{"compound": "(0001) face of beta-Si3N4 carrying 6.0 NH2 and 6.0 NH groups per square nanometer", "system": "etch step (*N)2(*NH)HfF + HF(g) + H2O(g) → (*N)2HfF2···*NH2 + H2O(g) (HF adding across the Hf-N back bond (to *NH), with H2O as the proton's relay; Hf in place of the reacting Si atom; the site also has a dative bond to *NH), 1.50 nm² surface cell", "method": "r2SCAN+rVV10", "pre-reaction highest occupied energy level of the slab with respect to vacuum [eV]": -4.55, "lowest unoccupied orbital energy of the initial slab on the absolute vacuum scale [eV]": -0.70, "top of the slab's occupied states relative to vacuum at the end of the step, with any evolved gas removed [eV]": -4.73, "vacuum-referenced energy of the slab's lowest unoccupied state after reaction and desorption of any volatile product [eV]": -0.74}
{"compound": "GaAs (F-43m) with Mg on 3.7% of the Ga sites (8.1×10²⁰ cm⁻³)", "system": "periodic array of neutral dopants, at the undoped r2SCAN lattice, no spin-orbit coupling", "method": "TASK on r2SCAN geometries", "remark": "the same calculation in HSE06 missed its lab check", "computed host band gap change from the same number of free holes alone (jellium countercharge, no dopant atoms) [eV]": 0.009, "blue shift of the absorption edge of the undoped host at the same hole concentration in jellium [eV]": 0.473, "optical effective mass of the undoped host with the same number of holes in a jellium background [mₑ]": 0.406, "unscreened plasma energy of the pristine host with as many holes and a uniform compensating background charge [eV]": 1.66}
{"compound": "oxygen vacancy (V_O) in the vicinity of the Si4O5N2/Si(001) interface", "system": "4.7 Å into the amorphous Si4O5N2 from interface 1, total charge +1, reaction: among the atoms of Si-H-Si, a step that breaks Si-H and forms N-H", "method": "HISS + transition-state theory with a kT/h prefactor", "remark": "one path at one site in one model; a more direct path may be much lower; not checked against measurements", "log10 of the zero-point-energy-corrected forward reaction frequency in Hz (s⁻¹) at 125 °C": -29.2, "log10 of the zero-point-energy-corrected forward reaction frequency in Hz (s⁻¹) at 400 °C": -11.8}
{"compound": "monoclinic ZrO2", "space_group": "No. 14", "system": "F–F defect pair (F_{O}–F_{i}), minimum-energy configuration at every charge state", "method": "DFT (r2SCAN)", "remark": "not checked against measurements", "donor level (0/+1) above E_v [eV]": 0.04, "linear pressure coefficient of ε(+1/0) − E_VBM [meV/GPa]": -20, "∂(E_CBM − ε(+1/0))/∂P [meV/GPa]": 21}
{"compound": "InGaZnO4", "space_group": "P2/m", "system": "interstitial N, Ga and Zn ordered in rows, charge +1, spin 1, about Cs symmetry, nucleus: N with 1 O at 1.24 Å and 2 In at 2.26 Å, part of the defect and with the most spin", "method": "hybrid DFT (HSE06)", "remark": "this charge is never the stable one", "spin-up minus spin-down p occupation in the atom's PAW sphere [electrons]": 0.812}
{"compound": "bulk wurtzite GaN", "system": "stress-free", "method": "r2SCAN+rVV10", "remark": "not checked against measurements", "edge a of its 4-atom cell [Å]": 3.181, "edge b of its 4-atom cell [Å]": 3.181, "edge c of its 4-atom cell [Å]": 5.181}
{"compound": "B4 ZnO", "system": "Al–vacancy defect pair (AlZn–VZn), charge +1, spin 1, about Cs symmetry, nucleus: Zn with 4 O at 1.93 to 2.01 Å, 2.01 Å from the atom with the most spin, mean of 2 alike", "method": "DD-PBE0 on HSE06 geometries", "remark": "the isotropic part lacks core polarization", "isotropic hyperfine coupling constant of ⁶⁷Zn [MHz]": -9.01, "b(⁶⁷Zn) (hyperfine convention A∥ = a + 2b) [MHz]": 1.13}
{"compound": "ZrO2:Ba (Pca2₁, 3.12% cation-site substitution, 1.56% of O sites vacant for charge balance)", "system": "in-plane cell vectors of the polar phase's (001) plane scaled by 0% biaxial strain, own orientation of lowest energy, one special quasi-random Zr31BaO63 cell", "method": "r2SCAN+rVV10", "remark": "not checked against measurements", "shortest pseudocubic lattice parameter [Å]": 5.062, "intermediate pseudocubic lattice constant [Å]": 5.110, "longest pseudocubic lattice constant [Å]": 5.291}
{"compound": "bare CoSi2(111) slab whose topmost trilayer is Si–Co–Si", "system": "N atom (bonded to H and 2 C, and to Si of the surface) of intact adsorbed HNEt2, 0.91 nm⁻² coverage", "method": "PBEsol ΔSCF on r2SCAN+rVV10 geometries", "remark": "its lab check passed, but had no case like this", "nitrogen 1s electron binding energy below the Fermi level after calibration against a single experimental peak [eV]": 400.55}
{"compound": "cubic Cu", "space_group": "No. 225", "system": "Na diffusion by exchange with a vacancy, substitutional on the Cu site, paired with V_Cu", "method": "PBEsol on r2SCAN geometries", "remark": "not checked against measurements", "activation energy for migration in three dimensions [eV]": 0.83, "energy of the highest solute–vacancy exchange transition state above the lowest-energy solute–vacancy pair [eV]": 0.10, "binding energy of the solute–vacancy pair (positive values mean binding) [eV]": 0.35}
{"compound": "cubic Ta", "space_group": "No. 229", "system": "migration of a substitutional Al impurity atom into a neighboring V_Ta, 2.86 Å hop along (0.5, 0.5, 0.5) in fractional coordinates", "method": "PBEsol + a wind-force scattering model", "remark": "the same calculation in r2SCAN missed its lab check; its sign is often wrong in transition metals", "K (= Z*_w·ρ, j ∥ jump direction, negative along the electron flow) [μΩ-cm]": 76}
{"compound": "hydroxylated α-cristobalite SiO2(101) with 4.9 single silanols per nm²", "system": "reaction O-WF5* + SiH4 → O-WHF4* + SiH3F (ligand swap with a co-reactant; following O-H* + WF6 → O-WF5* + HF; the grafted W is bonded to one O of the surface), 1.63 nm² surface cell", "method": "transition-state theory on ωB97M-V//r2SCAN+rVV10", "remark": "not checked against measurements", "log10 of the gas-surface reaction rate in s⁻¹ per free site at a reactant gas pressure of 1 Torr and 100 °C": -10.2, "log10 of the gas-surface reaction rate in s⁻¹ per free site at a reactant gas pressure of 1 Torr and 200 °C": -7.7, "log10 of the gas-surface reaction rate in s⁻¹ per free site at a reactant gas pressure of 1 Torr and 300 °C": -6.1, "log10 of the gas-surface reaction rate in s⁻¹ per free site at a reactant gas pressure of 1 Torr and 400 °C": -4.9, "log10 of the rate constant in s⁻¹ from the adsorbed state at 100 °C": -4.4, "log10 of the rate constant in s⁻¹ from the adsorbed state at 200 °C": -1.3}